Simulation summary

Calculations on the (H_i–V_O) defect complex in sinoite (Si2N2O) with hybrid DFT (HSE06) (remark: the atom fills the vacancy) yield a spin magnetic moment in the +1 charge state of 0 Bohr magnetons.

Calculations on a (100) slab of orthorhombic MgCdTe2 [Pmc21, No. 26] (top layer CdTe, then MgTe, from the bulk band edges) with hybrid DFT (HSE06) yield an EA of 3.67 eV.

With hybrid DFT (HSE06), we obtain for Dy_Na in monoclinic NaPbB5O9 [P21/c, No. 14] (remark: further charges may be stable; 4f levels left out) an E(+2/+1) - E_VBM of 4.61 eV, an E_CBM - E(+2/+1) of 1.34 eV, an E(+1/0) - E_VBM of 4.81 eV and an E_CBM - E(+1/0) of 1.14 eV.

With r²SCAN with HSE06 band edges, we obtain for N_O in trigonal CaAs2O6 [P-31m, No. 162] (under the most favorable growth conditions for the defect) an E_f(q = +1, EF = E_VBM) of 2.63 eV, an E_f(q = 0, EF = E_VBM) of 3.80 eV and an E_f(q = -1, EF = E_VBM) of 6.94 eV.